First-principles data

DFT (PBEsol) gives the (11-20) surface of CoWP2 in P63/mmc (6.5 Å film) (remark: doubtful) a density of states N(E) averaged over approximately EF ± 0.2 eV of 0.767 states/eV per atom.
r2SCAN meta-GGA gives IrAl₃(010) surface in No. 62 (d_slab = 11.5 Å) (remark: doubtful) a density of states N(E) averaged over approximately EF ± 0.2 eV of 0.421 states/eV per atom.
r2SCAN meta-GGA predicts that a thin film exposing the (10-10) face of Pt₃GeBi₅ (thickness: approx. 11 Å, indexing: ordered cell, substitution: Sb for outermost Bi) (remark: doubtful) has a density of states N(E) averaged over approximately EF ± 0.2 eV of 0.513 states/eV per atom.
r2SCAN+D3(BJ)+SOC gives the (010) surface of Hf2N in Pnnm (5.4 Å film) a density of states N(E) averaged over approximately EF ± 0.2 eV of 1.006 states/eV per atom.
WC gives a thin film exposing the (110) face of Hf₅In₃ (slab thickness ca. 11 Å, Miller indices {100} in the underlying cubic lattice, Sn substitution at the outermost In positions) a density of states N(E) averaged over approximately EF ± 0.2 eV of 0.911 states/eV per atom.
HSE06 hybrid DFT gives PtPd₃Au₂(101) surface in No. 123 (d_slab = 13.6 Å) a density of states N(E) averaged over approximately EF ± 0.2 eV of 0.724 states/eV per atom.
r2SCAN-L predicts that Sc₃O in No. 167 has a density of states N(E) averaged over approximately EF ± 0.2 eV of 1.111 states/eV per atom.
BEEF-vdW predicts that UOs₂(10-10) surface in No. 194 (d_slab = 9.3 Å) has a density of states N(E) averaged over approximately EF ± 0.2 eV of 2.139 states/eV per atom.
HSE06 hybrid DFT predicts that the (10-10) surface of Ni7Cu2 in P-62m (5.9 Å film) has a density of states N(E) averaged over approximately EF ± 0.2 eV of 0.287 states/eV per atom, a DOS spin polarization near EF of -11.44 % and a largest local spin magnetic moment μ_spin of 0.978 μ_B.
DFT (PBEsol) predicts that RhCo₄Pt₃ in No. 12 has a density of states N(E) averaged over approximately EF ± 0.2 eV of 0.973 states/eV per atom, a DOS spin polarization near EF of -38.64 %, a modulus of rigidity (Hill average) of 112.6 GPa, an isotropic Young's modulus in the Voigt–Reuss–Hill (VRH) scheme of 294.4 GPa, a largest local spin magnetic moment μ_spin of 1.878 μ_B and a Hill-averaged Poisson ratio of 0.307.
vdW-DF-cx gives CrIrNi(010) surface in No. 11 (d_slab = 4.2 Å) a density of states N(E) averaged over approximately EF ± 0.2 eV of 1.181 states/eV per atom.
DFT-LDA gives Ca₂YAu₃(010) surface in No. 65 (d_slab = 22.8 Å) a density of states N(E) averaged over approximately EF ± 0.2 eV of 0.648 states/eV per atom.